Computed values

According to LDA on r2SCAN+rVV10 geometries, N in place of O at the 180° domain wall on (100) in polar orthorhombic (Pca21) Hf0.5Zr0.5O2 (with the tetragonal pattern reversed and the polar layers in register, cations ordered in planes that alternate along c, charge -1, defect at (0.25, 0.25, 0.25) of the non-polar parent's cell, 4-fold O site, one defect per 51 Å² of wall, wall moving with oxygen crossing the cation plane) (remark: not checked against measurements) has a domain-wall propagation barrier in the absence of the defect, at equal wall area of 0.138 eV.

According to rev-vdW-DF2, AlClI$_{2}$ on the Al/Ir-terminated (110) surface of IrAl (remark: this method missed its lab check) has a chemisorption or physisorption energy (negative if bound) of -3.21 eV and an E$_{form}$ using solid Al and HCl, HI and H$_{2}$ gases as references of -6.02 eV.